DFT results

DFT (PBE) run on L12 ScPt3 (space group Pm-3m), (111) surface, 9.2 Å film finished: surface energy = 1.77 J/m²
revPBE run on PdSeS (space group Pca21), (010) surface, 11.4 Å film (remark: doubtful: it includes the strain energy of another functional's geometry) finished: surface energy = 0.62 J/m²
r2SCAN meta-GGA run on tetragonal AgInSe2, (110) slab, 8.6-Å-thick slab finished: surface energy = 0.35 J/m²
PET-MAD-S 1.6 (machine-learned potential) run on NaCl-type ScSb, (001) slab, 14.7-Å-thick slab finished: surface energy = 0.59 J/m²
Stillinger-Weber (force field) run on zinc-blende ZnS (space group F-43m), (110) slab, 7.6-Å-thick slab finished: surface energy = 1.19 J/m²
DFT (PBE) run on IrTe2 (space group Pa-3), (001) slab, 6.5-Å-thick slab finished: surface energy = 0.48 J/m²
DFT (PBE) run on RuIn3 (space group P42/mnm), (001) surface, 7.2 Å film (remark: doubtful: it includes the strain energy of another functional's geometry) finished: surface energy = 1.25 J/m²
BLYP run on zinc-blende InSb, (110) slab, 7.0-Å-thick slab (remark: doubtful: it includes the strain energy of another functional's geometry) finished: surface energy = 0.26 J/m²
SevenNet-l3i5 (machine-learned potential) run on zircon-type YAsO4 (space group I41/amd), (110) surface, 5.0 Å film finished: surface energy = 0.76 J/m²
DFT (PBEsol) run on epsilon-FeSi-type NiSi, (001) slab, 4.5-Å-thick slab (remark: doubtful: it includes the strain energy of another functional's geometry) finished: surface energy = 1.26 J/m²
PET-OMat-S (machine-learned potential) run on Y2Ni2Ge (space group Immm), (100) slab, 6.1-Å-thick slab finished: surface energy = 1.27 J/m²
DFT (PBEsol) run on CoAl2 (space group P-3m1), (11-20) slab, 6.9-Å-thick slab finished: surface energy = 1.77 J/m²
DFT (PBE) run on rock-salt YAs (space group Fm-3m), (001) slab, 14.6-Å-thick slab finished: surface energy = 0.65 J/m²
DFT (PBE) run on PdNi2 (space group P-3m1), (11-20) surface, 6.6 Å film finished: surface energy = 1.77 J/m²
DFT-LDA run on OsRuAl4 (space group C2/m), (110) slab, 11.8-Å-thick slab (remark: doubtful: it includes the strain energy of another functional's geometry) finished: surface energy = 2.61 J/m²
MACE-MPA-0 (machine-learned potential) run on Cs2AuCuO2 (space group C2/m), (010) slab, 8.7-Å-thick slab finished: surface energy = 0.21 J/m²
MACE-MPA-0 (machine-learned potential) run on Ni2SbAs (space group P-6m2), (11-20) slab, 9.4-Å-thick slab finished: surface energy = 0.87 J/m²
MACE-MPA-0+D3(BJ) (machine-learned potential) run on GaAl4P5 (space group Imm2), (100) slab, 7.8-Å-thick slab finished: surface energy = 1.06 J/m²
revPBE run on WCu5 (space group P6322), (10-10) slab, 7.8-Å-thick slab (remark: doubtful: it includes the strain energy of another functional's geometry) finished: surface energy = 2.17 J/m²
PET-MAD-S 1.6 (machine-learned potential) run on NbWSi4 (space group C2/m), (100) slab, 8.0-Å-thick slab finished: surface energy = 2.02 J/m²
DFT (PBEsol) run on In3GaAlP5 (space group R3m), (11-20) slab, 8.1-Å-thick slab finished: surface energy = 0.71 J/m²
MACE-MPA-0+D3(BJ) (machine-learned potential) run on Sr2GaTaO6 (space group I4/m), (100) slab, 8.3-Å-thick slab finished: surface energy = 1.48 J/m²
DFT-LDA run on HfPdAl (space group F-43m), (110) slab, 6.5-Å-thick slab (remark: doubtful: it includes the strain energy of another functional's geometry) finished: surface energy = 1.82 J/m²
SevenNet-0 (machine-learned potential) run on Mg2ZnO3 (space group P-3m1), (11-20) slab, 6.0-Å-thick slab finished: surface energy = 1.85 J/m²
DFT-LDA run on WMo (space group P21/m), (001) slab, 10.4-Å-thick slab (remark: doubtful: it includes the strain energy of another functional's geometry) finished: surface energy = 3.39 J/m²
PET-MAD-S 1.6 (machine-learned potential) run on MgPbSeTe (space group R3m), (11-20) slab, 8.5-Å-thick slab finished: surface energy = 0.30 J/m²
SevenNet-l3i5 (machine-learned potential) run on fluorite-type CoSi2 (space group Fm-3m), (111) surface, 9.2 Å film finished: surface energy = 1.35 J/m²
PET-OMat-S (machine-learned potential) run on InGaAlP3 (space group P3m1), (11-20) slab, 5.9-Å-thick slab finished: surface energy = 0.73 J/m²
DFT-LDA run on Sn2CGe (space group R3m), (11-20) surface, 3.9 Å film finished: surface energy = 0.64 J/m²
DFT (PBE) run on TaVH (space group Cm), (010) slab, 4.8-Å-thick slab (remark: doubtful: it includes the strain energy of another functional's geometry) finished: surface energy = 2.65 J/m²
PET-MAD-S 1.6 (machine-learned potential) run on SnSi2C3 (space group Imm2), (100) slab, 6.5-Å-thick slab finished: surface energy = 2.39 J/m²
DFT-LDA run on monoclinic ZrO2 (space group P21/c), (001) slab, 8.0-Å-thick slab (remark: doubtful: it includes the strain energy of another functional's geometry) finished: surface energy = 1.72 J/m² [measured: ZrO2 (monoclinic, P21/c): mean surface energy 3.4 J/m² (surface enthalpy, anhydrous surface, averaged over facets, calorimetry on nanoparticles)]